| crystal | case | theory | remark | result |
|---|---|---|---|---|
| a-GaZnO (Ga:Zn = 2:1) | O atom (bonded to 1 Ga and 2 Zn; 3.83 Å from the defect) at interstitial H (charge -1; as a hydroxyl; nearest metals Ga at 2.4 Å, Zn at 2.4 Å, Ga at 2.7 Å, Ga at 2.9 Å and Ga at 2.9 Å) | r2SCAN | such values missed their lab check; a learned potential made the glass; metals trap two of the electrons, and in HSE06 such forms are almost never as stable as charge +1; includes a lasting rearrangement of the glass | ¹⁷O quadrupole coupling C_Q (eQV_zz/h) -4.37 MHz; EFG asymmetry parameter η 0.89 |
| amorphous InGaZnO4 cooled from the melt at 3 K/ps | O atom (bonded to 2 In and 1 Zn; 2.41 Å from the defect) at an O vacancy holding two H (charge +2; as one H on metal and a hydroxyl; the missing O was bonded to 2 In, 1 Ga and 1 Zn; nearest metals Ga at 1.9 Å, Zn at 2.1 Å, In at 2.3 Å, In at 2.5 Å and Zn at 3.3 Å) | HSE06 on r²SCAN geometries | such values missed their lab check; a learned potential made the glass | ¹⁷O quadrupole coupling C_Q (eQV_zz/h) 6.65 MHz |
| amorphous In-Ga-Zn oxide (In:Ga:Zn = 1:1:2) | O atom (bonded to 2 In and 1 Ga; to 2 In, 1 Ga and 1 Zn without the defect; 3.43 Å from the defect) at an O vacancy (charge +2; the missing O was bonded to 2 In and 2 Zn; nearest metals Zn at 2.1 Å, In at 2.1 Å, In at 2.5 Å, Zn at 2.7 Å and Zn at 3.3 Å) | LAK on r²SCAN geometries | such values missed their lab check; a learned potential made the glass | ¹⁷O quadrupole coupling C_Q (eQV_zz/h) 2.43 MHz |
| a-InZnO (In:Zn = 5:1) | O atom (bonded to 2 In and 2 Zn; 3.30 Å from the defect) at interstitial H (charge -1; as H on metal; nearest metals In at 1.9 Å, In at 1.9 Å, Zn at 2.8 Å, Zn at 2.9 Å and In at 3.1 Å) | HSE06 on r²SCAN geometries | such values missed their lab check; a learned potential made the glass; usually not the lowest form at this charge; includes a lasting rearrangement of the glass | ¹⁷O quadrupole coupling C_Q (eQV_zz/h) -1.88 MHz |
| amorphous In-Ga-Zn oxide (In:Ga:Zn = 2:1:1) | O atom (bonded to 3 In and 1 Zn; to 2 In and 1 Zn without the defect; 2.76 Å from the defect) at an O vacancy (charge 0; the missing O was bonded to 2 In and 2 Zn; nearest metals In at 1.3 Å, In at 1.8 Å, Zn at 2.3 Å, Zn at 2.7 Å and Ga at 3.5 Å) | HSE06 on r²SCAN geometries | such values missed their lab check; a learned potential made the glass; includes a lasting rearrangement of the glass | ¹⁷O quadrupole coupling C_Q (eQV_zz/h) -1.68 MHz |
| amorphous In-Ga-Zn oxide (In:Ga:Zn = 2:2:1) | O atom (bonded to 1 In and 2 Ga; 3.40 Å from the defect) at interstitial H (charge -1; as a hydroxyl; nearest metals Zn at 2.3 Å, Ga at 2.4 Å, Ga at 2.4 Å, In at 2.8 Å and In at 2.9 Å) | LAK on r²SCAN geometries | such values missed their lab check; a learned potential made the glass; it may ionize in a larger cell; metals trap two of the electrons, and in HSE06 such forms are almost never as stable as charge +1 | ¹⁷O quadrupole coupling C_Q (eQV_zz/h) 4.48 MHz |
| a-GaZnO (Ga:Zn = 1:1) | O atom (bonded to 2 Ga and 1 Zn at 1.82 to 1.98 Å) (the higher in coupling of 2 such), defect-free, quenched sample 2 | HSE06 on r²SCAN geometries | such values missed their lab check; a learned potential made the glass | ¹⁷O quadrupole coupling C_Q (eQV_zz/h) 5.66 MHz |
| amorphous 4:1:1 indium-gallium-zinc oxide | O atom (bonded to 2 In and 1 Zn; to 3 In and 1 Zn without the defect; 3.65 Å from the defect) at interstitial H (charge -1; as a hydroxyl; nearest metals Ga at 2.4 Å, In at 2.6 Å, In at 2.7 Å, In at 2.8 Å and In at 3.2 Å) | HSE06 on r²SCAN geometries | such values missed their lab check; a learned potential made the glass; metals trap two of the electrons, and in HSE06 such forms are almost never as stable as charge +1; includes a lasting rearrangement of the glass | ¹⁷O quadrupole coupling C_Q (eQV_zz/h) 2.81 MHz |
| a-InZnO (In:Zn = 1:3) | O atom (bonded to 2 In and 2 Zn; 2.93 Å from the defect) at an O vacancy holding two H (charge 0; as two H on metals; the missing O was bonded to 1 In and 3 Zn; nearest metals Zn at 2.1 Å, Zn at 2.1 Å, Zn at 2.3 Å, In at 2.3 Å and Zn at 3.2 Å) | LAK on r²SCAN geometries | such values missed their lab check; a learned potential made the glass | ¹⁷O quadrupole coupling C_Q (eQV_zz/h) -0.99 MHz |
| amorphous-phase Ga2O3 | O atom (bonded to 3 Ga; 1.67 Å from the defect) at an O vacancy (charge +2; the missing O was bonded to 3 Ga; nearest metals Ga at 1.7 Å, Ga at 2.0 Å, Ga at 2.0 Å, Ga at 3.0 Å and Ga at 3.5 Å) | HSE06 on r²SCAN geometries | such values missed their lab check; a learned potential made the glass; includes a lasting rearrangement of the glass | ¹⁷O quadrupole coupling C_Q (eQV_zz/h) 5.53 MHz |
| amorphous In-Ga-Zn oxide (In:Ga:Zn = 10:1:1) | O atom (bonded to 3 In; 2.58 Å from the defect) at interstitial H (charge -1; as a hydroxyl; nearest metals In at 2.6 Å, In at 2.6 Å, In at 2.8 Å, In at 2.9 Å and In at 3.0 Å) | HSE06 on r²SCAN geometries | such values missed their lab check; a learned potential made the glass; it may ionize in a larger cell; metals trap two of the electrons, and in HSE06 such forms are almost never as stable as charge +1; includes a lasting rearrangement of the glass; the sign means little, as η is near 1 | ¹⁷O quadrupole coupling C_Q (eQV_zz/h) -4.37 MHz |
| amorphous 3:1:1 indium-gallium-zinc oxide | O atom (bonded to 2 In and 2 Zn at 1.96 to 2.18 Å), defect-free, quenched sample 2 | r²SCAN with semicore states | such values missed their lab check; a learned potential made the glass | ¹⁷O quadrupole coupling C_Q (eQV_zz/h) -3.29 MHz |
| amorphous 5:1:3 indium-gallium-zinc oxide | O atom (bonded to 2 In, 1 Ga and 1 Zn; 2.96 Å from the defect) at an O vacancy (charge 0; the missing O was bonded to 1 Ga and 2 Zn; nearest metals Ga at 1.6 Å, Zn at 1.7 Å, Zn at 1.7 Å, Zn at 3.0 Å and Zn at 3.2 Å) | HSE06 on r²SCAN geometries | such values missed their lab check; a learned potential made the glass | ¹⁷O quadrupole coupling C_Q (eQV_zz/h) 1.91 MHz |
| a-InGaO (In:Ga = 3:1) | O atom (bonded to 3 In; 2.72 Å from the defect) at an O vacancy holding one H (charge -1; as H on metal; the missing O was bonded to 3 In and 1 Ga; nearest metals In at 2.1 Å, Ga at 2.2 Å, In at 2.5 Å, In at 2.7 Å and In at 3.7 Å) | LAK on r²SCAN geometries | such values missed their lab check; a learned potential made the glass; it may ionize in a larger cell; metals trap two of the electrons, and in HSE06 such forms are almost never as stable as charge +1 | ¹⁷O quadrupole coupling C_Q (eQV_zz/h) 5.19 MHz |
| amorphous 3:2:1 indium-gallium-zinc oxide | O atom (bonded to 3 In; 3.30 Å from the defect) at interstitial H (charge +1; as a hydroxyl; nearest metals Ga at 2.4 Å, Ga at 2.7 Å, In at 2.8 Å, Ga at 3.1 Å and Ga at 3.4 Å) | r2SCAN | such values missed their lab check; a learned potential made the glass | ¹⁷O quadrupole coupling C_Q (eQV_zz/h) 4.20 MHz; EFG asymmetry parameter η 0.56 |
| amorphous 2:1:2 indium-gallium-zinc oxide | O atom (bonded to 2 In and 1 Zn; to 3 In and 1 Zn without the defect; 2.40 Å from the defect) at an O vacancy holding one H (charge -1; as H on metal; the missing O was bonded to 3 In and 1 Ga; nearest metals Ga at 1.6 Å, In at 2.2 Å, In at 2.4 Å, In at 2.5 Å and Ga at 3.4 Å) | r2SCAN | such values missed their lab check; a learned potential made the glass; it may ionize in a larger cell; metals trap two of the electrons, and in HSE06 such forms are almost never as stable as charge +1; includes a lasting rearrangement of the glass | ¹⁷O quadrupole coupling C_Q (eQV_zz/h) 5.05 MHz; EFG asymmetry parameter η 0.60 |
| amorphous In-Ga-Zn oxide (In:Ga:Zn = 1:4:1) | O atom (bonded to 2 In, 1 Ga and 1 Zn; 3.46 Å from the defect) at an O vacancy (charge +2; the missing O was bonded to 1 In and 2 Ga; nearest metals In at 2.2 Å, Ga at 2.7 Å, Ga at 2.8 Å, In at 3.3 Å and Ga at 3.5 Å) | r2SCAN | such values missed their lab check; a learned potential made the glass | ¹⁷O quadrupole coupling C_Q (eQV_zz/h) -3.84 MHz; EFG asymmetry parameter η 0.48 |
| amorphous 5:1:6 indium-gallium-zinc oxide | O atom (bonded to 3 In; to 4 In without the defect; 3.22 Å from the defect) at an O vacancy holding one H (charge +1; as H on metal; the missing O was bonded to 1 In, 1 Ga and 1 Zn; nearest metals Ga at 1.8 Å, Zn at 2.0 Å, In at 2.5 Å, Zn at 3.3 Å and In at 3.8 Å) | LAK on r²SCAN geometries | such values missed their lab check; a learned potential made the glass | ¹⁷O quadrupole coupling C_Q (eQV_zz/h) 3.84 MHz |
| amorphous In-Ga-Zn oxide (In:Ga:Zn = 1:3:2) | O atom (bonded to 3 Ga at 1.83 to 2.11 Å), defect-free, quenched sample 3 | r2SCAN | such values missed their lab check; a learned potential made the glass | ¹⁷O quadrupole coupling C_Q (eQV_zz/h) 3.75 MHz; EFG asymmetry parameter η 0.87 |
| amorphous In-Ga-Zn oxide (In:Ga:Zn = 4:2:3) | O atom (bonded to 1 In and 2 Zn; to 2 In and 2 Zn without the defect; 1.88 Å from the defect) at interstitial H (charge -1; as a hydroxyl; nearest metals Zn at 2.5 Å, In at 2.5 Å, In at 2.5 Å, In at 2.7 Å and Zn at 2.9 Å) | LAK on r²SCAN geometries | such values missed their lab check; a learned potential made the glass; it may ionize in a larger cell; metals trap two of the electrons, and in HSE06 such forms are almost never as stable as charge +1 | ¹⁷O quadrupole coupling C_Q (eQV_zz/h) -1.89 MHz |
| amorphous-phase In2O3 | O atom (bonded to 4 In; 2.71 Å from the defect) at an O vacancy holding one H (charge +1; as H on metal; the missing O was bonded to 4 In; nearest metals In at 2.0 Å, In at 2.1 Å, In at 2.4 Å, In at 2.4 Å and In at 3.7 Å) | LAK on r²SCAN geometries | such values missed their lab check; a learned potential made the glass | ¹⁷O quadrupole coupling C_Q (eQV_zz/h) 1.92 MHz |
| a-GaZnO (Ga:Zn = 5:1) | O atom (bonded to 1 Ga and 2 Zn at 1.80 to 1.97 Å), defect-free, quenched sample 1 | r²SCAN with semicore states | such values missed their lab check; a learned potential made the glass | ¹⁷O quadrupole coupling C_Q (eQV_zz/h) 4.56 MHz |
| amorphous 1:2:1 indium-gallium-zinc oxide | O atom (bonded to 3 Ga; 2.56 Å from the defect) at interstitial H (charge +1; as a hydroxyl; nearest metals In at 2.7 Å, Ga at 2.9 Å, In at 2.9 Å, Ga at 3.2 Å and Ga at 3.3 Å) | HSE06 on r²SCAN geometries | such values missed their lab check; a learned potential made the glass; includes a lasting rearrangement of the glass | ¹⁷O quadrupole coupling C_Q (eQV_zz/h) 5.61 MHz |
| a-InZnO (In:Zn = 1:1) | O atom (bonded to 4 In; 3.32 Å from the defect) at interstitial H (charge +1; as a hydroxyl; nearest metals Zn at 2.4 Å, In at 2.5 Å, Zn at 2.6 Å, In at 2.7 Å and Zn at 2.7 Å) | HSE06 on r²SCAN geometries | such values missed their lab check; a learned potential made the glass; includes a lasting rearrangement of the glass | ¹⁷O quadrupole coupling C_Q (eQV_zz/h) -1.74 MHz |